the surface reaction cyclo[C(CC)CCHCHCHCH](ads) → cyclo[C(CC)CCCHCHCH](ads) + H(ads) on Ru(10-15) was studied in harmonic transition-state theory on RPBE//rev-vdW-DF2, where its log10 of the forward rate constant in s⁻¹ at 200 °C equals 7.3, its log10 of the forward rate constant in s⁻¹ at 300 °C equals 8.4, its log10 of the forward rate constant in s⁻¹ at 400 °C equals 9.1 and its lg(k_rev/s⁻¹) at 300 °C, site-normalised, unit coverages equals 7.4.
Within harmonic transition-state theory on r2SCAN+rVV10//rev-vdW-DF2, CH3OH* + F* → CH3O* + HF* on Ir(111) (remark: the same calculation in rev-vdW-DF2 missed its lab check on barriers; a lower minimum lies just before the saddle) is found to have a 200 °C forward rate constant per site at unit coverages, log10(k/s⁻¹) of 11.3, a 300 °C forward rate constant per site at unit coverages, log10(k/s⁻¹) of 11.7 and a 400 °C forward rate constant per site at unit coverages, log10(k/s⁻¹) of 12.1.